Calculated properties

Formula; Symmetry; System; Method; Remark; Result
R3m InGaZnO4 with W substituted for 4% of the Zn atoms (4.9×10²⁰ cm⁻³); -; Ga and Zn in separate layers, periodic neutral dopants, undoped r2SCAN lattice, site symmetry 3m, no SOC; DFT-r2SCAN; the same calculation in HSE06 missed its lab check; "Moss–Burstein shift from rigid-band filling of the pure host to the same electron concentration 1.141 eV; m*_opt (undoped host, rigid bands, same electron concentration) 0.415 m_0; bare plasma energy for the same number of electrons in the rigid bands of the undoped host 1.81 eV"
clean TiN(100); -; "reaction AlMe2* → AlMe* + Me* (further dissociation; following AlMe3 → AlMe2* + Me*; the grafted Al is bonded to one N of the surface), 1.16 nm² surface cell"; r²SCAN+rVV10; "not checked against measurements; its electronic state is in doubt"; reaction energy 0.88 eV
RuAl(110), Al/Ru-terminated: cyclo[CH2CH2CH2CHCH]* → cyclo[CH2CH2CHCHCH]* + H*; -; -; r²SCAN+rVV10//rev-vdW-DF2; "not checked against measurements; the slab's lower magnetic state isn't used"; reaction energy with each species adsorbed separately -0.43 eV
amorphous Ga-Zn oxide (Ga:Zn = 1:1); -; O atom (bonded to 1 Ga and 3 Zn at 1.85 to 2.11 Å), defect-free, quenched sample 6; HSE06 on r²SCAN geometries; "such values missed their lab check; a learned potential made the glass"; ¹⁷O C_Q 3.09 MHz
Si2N2O; Cmc21; Al on Si's site next to B on Si's site, charge 0, spin 1, about C1 symmetry, nucleus: B with 1 O at 1.44 Å and 3 N at 1.54 to 1.66 Å, part of the defect, 1.58 Å from the atom with the most spin; PBEsol on HSE06 geometries; -; "isotropic ¹¹B hyperfine coupling constant -11.9 MHz; ¹¹B anisotropic hyperfine constant b (A∥ = a + 2b) 0.66 MHz; nuclear quadrupole coupling constant of ¹¹B 0.63 MHz; Voronoi spin population of the atom -0.014 electrons"
single Au adatom on 1.5% biaxially tensile-strained Ru(0001); -; -; transition-state theory on RPBE with r²SCAN+rVV10's prefactor; "not checked against measurements; only a scale, as the barrier is under 3 kT"; "single-path hopping rate in the most favorable direction at 100 °C 5.8e+10 s⁻¹; single-path hopping rate in the most favorable direction at 250 °C 1.3e+11 s⁻¹; single-path hopping rate in the most favorable direction at 400 °C 2.1e+11 s⁻¹"
monoclinic hafnium(IV) oxide; No. 14; magnesium on the hafnium site adjacent to the copper interstitial, charge +2, spin 1/2, about C1 symmetry, nucleus: O with 3 Hf at 2.03 to 2.19 Å, 2.72 Å from the atom with the most spin; r²SCAN on HSE06 geometries; in a test radical the isotropic part was over 25% off the all-electron value; "¹⁷O A_iso -11.5 MHz; anisotropic ¹⁷O hyperfine coupling constant b (A∥ = a + 2b) -10.9 MHz"
Al on W's site in amorphous W39Si23N38; -; mean over sites; DFT-r2SCAN; "not checked against measurements; a learned potential made the glass; some hops don't start from their lowest state; sites were chosen for an easy hop of the host's atom"; "dopant–vacancy pair binding energy, adjacent W vacancy, positive if attractive 0.16 eV; activation energy offset from tungsten self-diffusion by vacancy hopping (migration energy difference minus vacancy binding energy) -1.20 eV"
the aqueous oxidation of the Ge-H bond of Ge(GeH3)2(OH)-H (a cluster model of germanium) by HO2⁻; -; 3 further explicit waters, etchant at 1 mol/L, one-step oxidation; r²SCAN-D4/SMD//B3LYP-D4; "this method missed its lab check; the change with temperature is unreliable; another saddle is lower in this method; ωB97M-V's barriers for Ge and SiGe are far above those from measured etch rates"; log10(k_Eyring/s⁻¹) per bond at 80 °C with 1 mol/L etchant 1.0
anatase (titanium(IV) oxide); -; titanium monovacancy, total magnetic moment 2 μB for q = 0 and 1 μB for q = -1, metastable configuration at q = 0; HISS; "one charge is never the lowest (negative U); such values missed their lab check"; "E(q = 0, R_eq of q = -1) − E(q = 0, R_eq of q = 0) 1.70 eV; E(q = -1, R_eq of q = 0) − E(q = -1, R_eq of q = -1) 2.25 eV"
initially bare Si-Co-Si-trilayer-terminated CoSi2(111) after adsorption of 24.6 O per nm²; -; 1.10 nm² surface cell; r²SCAN+rVV10; "a rebuilt layer, which a real surface needn't reach; from a provisional projection; the slab may be too thin"; "back-bond strength as mean ICOHP before modification, Si–Co bonds that stay intact at surface Si bonding to 1 added O -1.81 eV; final-state average ICOHP of the unbroken back bonds to Co of surface Si atoms having 1 added O neighbours -2.29 eV"
bixbyite In2O3; Ia-3; Mo on In's site next to N on O's site, charge +2, C1 symmetry; PBEsol at r²SCAN's lattice; -; length of the defect's N-Mo bond 1.767 Å
a single Pt adatom at a B step (with a triangular microfacet) of Al(111); -; -; transition-state theory on RPBE with r²SCAN+rVV10's prefactor; "the same calculation in r2SCAN+rVV10 missed its lab check on barriers; the adatom is metastable, as it's lower once it enters or rearranges the surface; the prefactor is assumed, and may be tenfold off"; "periphery-diffusion hopping rate per path along the foot of the step at 25 °C 4000 s⁻¹; periphery-diffusion hopping rate per path along the foot of the step at 100 °C 230000 s⁻¹; periphery-diffusion hopping rate per path along the foot of the step at 250 °C 2.3e+07 s⁻¹; periphery-diffusion hopping rate per path along the foot of the step at 400 °C 2.9e+08 s⁻¹"
heavily magnesium-doped germanium (Fd-3m, 3.12% of sites substituted, 1.4×10²¹ cm⁻³); -; periodic arrangement of neutral dopant atoms, undoped bulk r2SCAN cell dimensions, without spin-orbit coupling, E_CBM evaluated at L; HSE06 on r²SCAN geometries; not checked against measurements; ratio of free-hole concentration to dopant concentration 2
rutile GeO2(110) fluorinated to 5.6 terminal F and 5.6 bridging F per nm²; -; etch step *GeF + *O + HF(g) + HF(g) → *GeF-F + *O-H + HF(g) (HF splitting its H-F bond over GeF and O, with a second HF as the proton's relay), 1.07 nm² surface cell; HSE06-D3(BJ)//r²SCAN+rVV10; "not checked against measurements; sensitive to the slab's thickness"; coadsorption energy E_coads of both reactant molecules (negative = bound) -0.64 eV
alpha-cristobalite SiO2 (101) surface carrying 4.9 × 10¹⁴ single silanols/cm²; -; gain peak (mostly the antisymmetric C-H stretch of CH3 bonded to C) in the infrared difference spectrum (after less before, reacting groups only, field normal to the surface, 20 cm-1 line width) of the step O-HfCl3* + tBuOH → O-HfCl2(OtBu)* + HCl (earlier: HfCl4 binds at O-H and loses Cl as HCl), cell area 1.6 nm²; r²SCAN+rVV10; "such values missed their lab check in r2SCAN+rVV10; the product may have lower forms"; ν̃_harm 3104 cm-1